Calculated properties

rhombohedral Cd$_3$HgS$_3$Te in No. 160 by HSE → theoretical minimum direct band gap 1.191 eV
monoclinic AgHg$_2$GaSe$_3$S in No. 8 by HSE → theoretical minimum direct band gap 0.715 eV